Crystal & Symmetry & Case & Method & Remark & Result & measured \\
\hline
Hg2Zn2Se3Te & C2 & - & hybrid DFT (HSE06) & - & mean electron mass 0.07 m_e & - \\
Rh$_{7}$Zn & Fm-3m & - & DFT (r2SCAN) & - & density 11.93 g/cm³; mean distance to the nearest neighbour 2.684 Å; lattice constant a 7.591 Å; mean distance from the Zn site to its 12 nearest neighbours 2.684 Å & - \\
Ti$_{3}$Si & Fm-3m & - & revTPSS & - & density of states within about 0.2 eV of the Fermi level 0.853 states/eV per atom; mean Fermi velocity 2.331 10⁵ m/s; spin polarisation near the Fermi level -34.23 %; largest spin moment on one atom 0.890 μB & - \\
Rb$_{2}$CdTiO$_{4}$ & I-4 & - & DFT (PBEsol) & - & volume 18.4 Å³/atom & - \\
Ba6Zn2CdIn3 & Immm & - & hybrid DFT (HSE06) & - & calculated band gap 0.00 eV & - \\
Ga$_{3}$Al$_{2}$N$_{4}$Sb & Cm & - & DFT (PBEsol) & - & density of states within about 0.2 eV of the Fermi level 0.175 states/eV per atom & - \\
Mn$_{2}$C & I4/mcm & - & DFT (LDA) & - & density of states within about 0.2 eV of the Fermi level 1.194 states/eV per atom; largest spin moment on one atom 0.000 μB & - \\
FeNi3 & I4/mmm & - & r2SCAN+rVV10 & - & density of states within about 0.2 eV of the Fermi level 0.856 states/eV per atom; mean Fermi velocity 2.829 10⁵ m/s; spin polarisation near the Fermi level -67.54 %; largest spin moment on one atom 3.120 μB & FeNi3 (phase not stated): ordered moment 2.97 μB (for Fe, ordered alloy, order about 0.9 assumed, neutron diffraction) \\
AgCu$_{2}$AsSe$_{4}$ & P-42m & - & DFT (r2SCAN) & doubtful: it relaxed to a cell whose proportions differ from the given one's by over 8% & lowest optical phonon at the zone centre (negative if imaginary) -58.93 cm⁻¹ & - \\
1T-platinum disulfide & - & - & vdW-DF-cx & - & shear modulus (Hill average) 42.66 GPa; Young's modulus (Hill average) 102.2 GPa; elastic constant C11 218.4 GPa; elastic constant C12 66.31 GPa; elastic constant C13 37.47 GPa; elastic constant C33 30.00 GPa & - \\
Li7TaO6 & R3 & +1% biaxial strain in the (10-10) plane & GW (G0W0 from r2SCAN) & - & calculated smallest direct gap 7.254 eV & - \\
Ni$_{3}$N$_{2}$ & R-3c & - & PET-OMat-S (machine-learned potential) & - & elastic constant C11 235.3 GPa; elastic constant C12 278.6 GPa; elastic constant C13 169.2 GPa; elastic constant C33 157.6 GPa; elastic constant C44 25.47 GPa & - \\